r2SCAN+rVV10 gives a free-standing cubic (P-43m) HfO2(111) slab with 5 cation layers (O → NH substitution, 2 per 44 Å² on each side) (remark: not checked against measurements; the film left that phase as it relaxed, and what it became depends on the search; sensitive to the arrangement of H) a mean M–(μ_4-N) bond distance on the face with the higher vacuum energy level of 2.09 Å, a mean Bader charge q_B of nitrogen with 4 cation neighbours at the face where the vacuum level is higher of -1.68 e, an average cation–NH2 bond length for NH2 coordinated to 2 cations on the higher-vacuum-level face of 2.30 Å, a ⟨q_Bader⟩ for NH2 coordinated by 2 cations on the higher-E_vac surface of -0.63 e, a mean M–(μ_2-O) bond distance on the face with the higher vacuum energy level of 2.00 Å and a mean Bader charge q_B of oxygen with 2 cation neighbours at the face where the vacuum level is higher of -1.27 e.
r2SCAN+rVV10 predicts that a freestanding Hf0.5Zr0.5O2 membrane with (101) faces and 5 cation layers, derived from the tetragonal P42/nmc polymorph (4 NH-for-O substitution(s) per 45 Å² surface cell on each side, layer-by-layer Hf/Zr ordering, indices of the 3.6 × 3.6 × 5.2 Å bulk cell) (remark: not checked against measurements; sensitive to the arrangement of H) has a mean bond length of nitrogen with 4 cation neighbours on the face of lower vacuum level E_vac of 2.12 Å, a mean Bader (AIM) charge per N atom bonded to 4 cations at the face whose vacuum level lies lower of -1.67 e, a mean bond length of NH2 with 2 nearest-neighbour cations at the face of lower vacuum energy of 2.34 Å, a mean q_Bader of NH2 bound to 2 cations (face with lower E_vac) of -0.66 e, a mean bond length of oxygen with 3 cation neighbours on the face of lower vacuum level E_vac of 2.15 Å and a mean Bader (AIM) charge per O atom bonded to 3 cations at the face whose vacuum level lies lower of -1.34 e.
r2SCAN+rVV10 predicts that a vacuum-separated ZrO2 (011) slab containing 8 cation planes and constructed from the non-centrosymmetric orthorhombic structure (space group Pca2_1) (polar direction [001], N substituting for lattice O (positive face) and adsorbed H⁺ (negative face), each at 1 per 38 Å² cell) (remark: not checked against measurements) has a mean bond length of N bound to 4 cations (inside the film) of 2.14 Å and a mean Bader charge of N bound to 4 cations (inside the film) of -1.62 e.
r2SCAN+rVV10 predicts that an unsupported (10-10) nanosheet of 6 cation layers taken from the wurtzite polymorph of GaN (P6_3mc) (2×1 supercell, 2 H2O adsorbed on each surface per 33 Å² cell) (remark: not checked against measurements) has a mean bond distance from surface N to its 4 nearest-neighbor cations of 1.94 Å, a mean QTAIM charge of surface N with 4 nearest-neighbour cations of -1.62 e, an average M–NH bond length for surface NH coordinated to 3 cations of 1.95 Å, an avg. NH Bader charge (at the surface, bound to 3 cations) of -1.06 e, a mean cation–OH bond distance for 1-fold coordinated OH at the surface of 1.83 Å and an average Bader charge of surface OH bonded to 1 cation of -0.66 e.
r2SCAN+rVV10 predicts that a free-standing (0001) film of 8 cation layers cut from α (corundum, R-3c) Al2O3 (indexed on a 4.8 × 4.8 × 13.0 Å cell, with 1 × (3 O replaced by 2 N) on each face per 20 Å² cell) (remark: not checked against measurements; it may have no barrier to the lower form; only metastable) has a mean bond length of N bound to 4 cations (inside the film) of 1.88 Å, a mean Bader charge of N bound to 4 cations (inside the film) of -2.35 e, a mean bond length of N bound to 5 cations (inside the film) of 1.94 Å and a mean Bader charge of N bound to 5 cations (inside the film) of -2.40 e.